Heusler Co2FeSn [Fm-3m, No. 225] by HSE12s → average DOS within approximately ±0.2 eV of the Fermi level 0.409 states/eV per atom, spin polarization near EF -58.73 %, highest spin magnetic moment among all atomic sites 3.520 Bohr magnetons
Au1 Ga1 Zr1 [P63mc, No. 186] by r²SCAN+SOC → average DOS within approximately ±0.2 eV of the Fermi level 0.282 states/eV per atom
Gd1 Ir1 [P63/mmc, No. 194] by PBEsol → average DOS within approximately ±0.2 eV of the Fermi level 0.759 states/eV per atom, average vF 3.633 10⁵ m/s, spin polarization near EF 21.39 %, Hill shear modulus 32.42 GPa, Hill-averaged Young's modulus 88.63 GPa, single-crystal elastic constant C11 139.5 GPa
Ba2 In3 Mg1 [Cm, No. 8], +0.75% isotropic strain within the (001) plane by r²SCAN+SOC → average DOS within approximately ±0.2 eV of the Fermi level 0.487 states/eV per atom
Nb1 Te2 [R3m, No. 160] by r²SCAN+D3(BJ) → average DOS within approximately ±0.2 eV of the Fermi level 0.930 states/eV per atom, average vF 2.609 10⁵ m/s
cubic NbC by BEEF-vdW → average DOS within approximately ±0.2 eV of the Fermi level 0.375 states/eV per atom, average vF 7.904 10⁵ m/s
Nb2 Si6 W1 [C222, No. 21] by rSCAN → average DOS within approximately ±0.2 eV of the Fermi level 0.279 states/eV per atom
Nb1 S6 V2 [R-3, No. 148] by HSE06 → average DOS within approximately ±0.2 eV of the Fermi level 0.141 states/eV per atom, spin polarization near EF 91.55 %, highest spin magnetic moment among all atomic sites 1.447 Bohr magnetons
Ag3 Cd1 Pt6 [Pm, No. 6], +0.75% isotropic strain within the (010) plane by LDA → average DOS within approximately ±0.2 eV of the Fermi level 0.652 states/eV per atom
Sb3AlN3P [P3m1], on the lattice of In3AlN3P by HSE06 → average DOS within approximately ±0.2 eV of the Fermi level 0.268 states/eV per atom
Al1 Rh3 Sr2 [R-3m, No. 166], cell parameters taken from Ca2Rh3Al by LAK → average DOS within approximately ±0.2 eV of the Fermi level 0.355 states/eV per atom
Be3 S2 Sn1 Te2 [P3m1, No. 156], at 6 gigapascals by HSE06 → average DOS within approximately ±0.2 eV of the Fermi level 0.177 states/eV per atom
inverse perovskite Sc3AlN by WC → average DOS within approximately ±0.2 eV of the Fermi level 0.476 states/eV per atom
As1 Cu1 S1 [P-3m1, No. 164] by MS0 → average DOS within approximately ±0.2 eV of the Fermi level 0.265 states/eV per atom
Ir1 Ru7 [P-6m2, No. 187] by HSE06 → average DOS within approximately ±0.2 eV of the Fermi level 0.604 states/eV per atom
Cu1 Ru2 Ti3 [P4/mmm, No. 123] by OFR2 → average DOS within approximately ±0.2 eV of the Fermi level 0.706 states/eV per atom